Computed values

When the gas-phase reaction Al(CH3CH(CH2)CH3)2(dmap) → Al(CH3CH(CH2)CH3)(dmap) + CH3CH(CH2)CH3 (dmap: 1-dimethylamino-2-propoxide) is calculated with a collision-limit estimate on CCSD(T)//PBE0-D3(BJ) with Lindemann falloff (remark: not checked against measurements), the log10 of the upper-bound first-order rate constant (s⁻¹) at 300 °C under 100 Pa of N2 is -10.4.
We ran scalar-relativistic r²SCAN on an isolated pair of neutral Li and Ta atoms (lowest electronic state found, the interaction energy over the bare nuclei's repulsion) (remark: not checked against measurements) and found that its V(r)/[Z₁Z₂e²/(4πε₀r)] at a separation of 0.4 Å is 0.0873, its V(r)/[Z₁Z₂e²/(4πε₀r)] at a separation of 0.45 Å is 0.0704, its V(r)/[Z₁Z₂e²/(4πε₀r)] at a separation of 0.5 Å is 0.0572 and its V(r)/[Z₁Z₂e²/(4πε₀r)] at a separation of 0.6 Å is 0.0387.
We ran PBEsol on rescaled r²SCAN geometries on a free-standing [111] NW (diameter 0.63 nm) of TiN [#225] (24 atoms/cell, cell formula Ti12N12) (remark: not checked against measurements) and found that its per-atom excess energy E_exc vs. bulk (0 K) is 1.198 eV atom⁻¹ and its excess energy normalized by the nominal surface area at 0 K is 3.22 J m-2.
When a single Ru adatom on W(110) with 0.25 ML Al substituted into the top layer is calculated with transition-state theory on RPBE with r²SCAN+rVV10's prefactor (remark: not checked against measurements; the added element's arrangement is assumed), the jump rate per path along the easiest diffusion direction at 25 °C is 1.5e-07 s⁻¹, the jump rate per path along the easiest diffusion direction at 100 °C is 0.0010 s⁻¹, the jump rate per path along the easiest diffusion direction at 250 °C is 25 s⁻¹ and the jump rate per path along the easiest diffusion direction at 400 °C is 6600 s⁻¹.
We ran B2GP-PLYP-D3(BJ)//ωB97X-D3(BJ) on the loss of Br⁻ from MoClBr on gas-phase electron attachment to leave neutral MoCl (remark: not checked against measurements) and found that its thermodynamic threshold energy at 0 K is 0.16 eV.
We ran r2SCAN on a Si–vacancy defect pair (Si_Hf–V_O) in monoclinic HfO2 (defect charge -2, O site with CN = 3, host d(O–Hf) = 2.04–2.14 Å) and found that its Bader partial charge q on one hafnium atom lying 4.3 Å from the defect center is 2.65 e and its Bader partial charge q on one oxygen atom lying 5.2 Å from the defect center is -1.29 e.
We ran r²SCAN+rVV10 on a short-circuited SrVO3(001)/wurtzite AlN(0001)/SrVO3(001) capacitor with SrO-terminated electrodes (8 cation planes thick, cubic perovskite SrVO3 strained to fit the film, single domain) (remark: not checked against measurements) and found that its lower principal misfit strain in the electrode fitted to the film (+ tensile, − compressive) is -0.6 % and its maximum in-plane principal strain applied to the electrode to match the film (positive for tension) is 3.3 %.
When an N atom (bonded to N and O) of intact adsorbed N2O on CoSi2(111) without adsorbates, its outer trilayer consisting of one Co plane between two Si planes (coverage 0.91 × 10¹⁴ cm⁻²) is calculated with PBEsol ΔSCF on r²SCAN+rVV10 geometries (remark: not checked against measurements; at best metastable, as a reacted form is lower), the core-level N 1s binding-energy shift (relative to N bonded to N and O in gaseous N2O, after adding the adsorbate-free surface's work function) is -7.54 eV.
We ran binary-encounter-Bethe (BEB) theory on Hartree-Fock orbitals with an ωB97M-V threshold on gaseous Re(O)Me (name: methyloxorhenium) (remark: not checked against measurements; Hartree-Fock's electronic state may differ from DFT's) and found that its total electron-impact ionization cross section at 70 eV is 9.29 Å², its total electron-impact ionization cross section at 100 eV is 9.13 Å², its total electron-impact ionization cross section at 200 eV is 7.41 Å², its total electron-impact ionization cross section at 500 eV is 4.45 Å² and its total electron-impact ionization cross section at 1000 eV is 2.72 Å².
When CH3CH2CH2C(ads) on RhAl(110) with Al/Rh termination is calculated with RPBE//rev-vdW-DF2 (remark: the same calculation in rev-vdW-DF2 missed its lab check), the formation energy with CH4(g) and H2(g) as reference states is 4.35 eV.
We ran RPA@PBEsol//r²SCAN+rVV10 on SiMe3Cl adsorbed on α-cristobalite SiO2(101) with 4.9 F per nm² (not dissociated, surface concentration 0.61E14 cm-2) (remark: not checked against measurements) and found that its E_slab+ads − E_slab − E_ads,free is -0.31 eV.
When a Li–H defect pair (Li_Zn–H_i) in InGaZnO4 [#10] (Ga and Zn ordered in rows, charge 0, C1 symmetry, local vibrational mode: the 3rd highest of 3, a bend or wag of H across its bond to O) is calculated with RPBE at r²SCAN's lattice, the vibrational frequency in the harmonic approximation is 1061 cm^-1.